First-principles data

At the r²SCAN level, BaScAu2Ga2 in #164 shows a lowest zone-center optical phonon frequency (negative if imaginary) of 58.37 cm-1.

At the r²SCAN+D3(BJ) level, MgGeO3 in P21/m (+2.4% biaxial strain in the (001) plane) shows a lowest zone-center optical phonon frequency (negative if imaginary) of 88.61 cm-1.

At the HSE06 level, V3Cu in Cmmm shows a lowest zone-center optical phonon frequency (negative if imaginary) of 77.72 cm-1.

At the r²SCAN level, ordered Ba0.5Ca0.5AgZn in #164 shows a lowest zone-center optical phonon frequency (negative if imaginary) of 55.37 cm-1.

According to HSE06, B8 barium monoxide (ε_biax = -3% in the (11-20) plane, all other strains zero) has a lowest zone-center optical phonon frequency (negative if imaginary) of 89.18 cm-1.

At the GGA-PBEsol level, Pb3CdSe4 in #12 (ε_biax = -2.25% in the (010) plane, all other strains zero) shows a lowest zone-center optical phonon frequency (negative if imaginary) of 50.58 cm-1.

At the HSE06 level, InAl4P3As2 in I-4m2 shows a lowest zone-center optical phonon frequency (negative if imaginary) of 59.99 cm-1.

At the PET-MAD-S 1.6 (machine-learned potential) level, Mo2P3 in P-6m2 (+2.25% biaxial strain in the (0001) plane) shows a lowest zone-center optical phonon frequency (negative if imaginary) of 146.6 cm-1.

According to r²SCAN, PbLaLiSeTe2 in #63 has a lowest zone-center optical phonon frequency (negative if imaginary) of -34.07 cm-1, an ε_∞ (isotropic average) of 9.693 and a directionally averaged long-wavelength refractive index of 3.113.

According to GGA-PBEsol, stannite-type copper manganese tin selenide (+2% (001) biaxial strain) has a lowest zone-center optical phonon frequency (negative if imaginary) of 53.78 cm-1.

According to r²SCAN, tungsten dinitride in #227 has a lowest zone-center optical phonon frequency (negative if imaginary) of 63.46 cm-1.

At the r²SCAN level, HfO2 in Pbcn shows a lowest zone-center optical phonon frequency (negative if imaginary) of 104.9 cm-1.

According to GGA-PBEsol, GaAlNP in #156 (under uniaxial strain of +1.5% in the [0001] direction) has a lowest zone-center optical phonon frequency (negative if imaginary) of 111.6 cm-1.

At the GGA-PBEsol level, magnesium silicon nitride in #122 (constrained to the CdSiN2 lattice) shows a lowest zone-center optical phonon frequency (negative if imaginary) of 246.5 cm-1, an ε_∞ (isotropic average) of 4.714, a directionally averaged long-wavelength refractive index of 2.171 and a linear birefringence (e-ray index minus o-ray index) of 0.067.

At the PET-MAD-S 1.6 (machine-learned potential) level, ordered In0.5Al0.5P0.5As0.5 in #25 shows a lowest zone-center optical phonon frequency (negative if imaginary) of 51.13 cm-1.

At the r²SCAN level, MgHgZnS3 in #44 shows a lowest zone-center optical phonon frequency (negative if imaginary) of 34.21 cm-1, an ε_∞ (isotropic average) of 5.586 and a directionally averaged long-wavelength refractive index of 2.363.

At the GGA-PBEsol level, B2NP in #31 shows a lowest zone-center optical phonon frequency (negative if imaginary) of 206.1 cm-1.

At the r²SCAN level, Sc5YN6 in #10 shows a lowest zone-center optical phonon frequency (negative if imaginary) of 160.0 cm-1.

According to GGA-PBEsol, TaNb2Cr2Mo in #65 (-1.2% (010) biaxial strain) has a lowest zone-center optical phonon frequency (negative if imaginary) of 74.37 cm-1.

At the LDA level, B11 TiAu in P4/nmm (+2.4% uniaxial strain along [001]) shows a lowest zone-center optical phonon frequency (negative if imaginary) of 104.7 cm-1.

At the vdW-DF-C09 level, tellurobismuthite (bismuth(III) telluride) (under uniaxial strain of -3.6% in the [1-100] direction) shows a lowest zone-center optical phonon frequency (negative if imaginary) of 42.21 cm-1.

According to PET-OMat-S (machine-learned potential), Nb2WZn in #123 has a lowest zone-center optical phonon frequency (negative if imaginary) of 136.7 cm-1.

According to GGA-PBEsol, cesium calcium iodide in #63 (constrained to the CsPbI3 lattice) has a lowest zone-center optical phonon frequency (negative if imaginary) of 28.63 cm-1, an ε_∞ (isotropic average) of 3.606 and a directionally averaged long-wavelength refractive index of 1.899.

According to PET-OMAD-S (machine-learned potential), Sr2AuP in Fm-3m has a lowest zone-center optical phonon frequency (negative if imaginary) of 75.11 cm-1.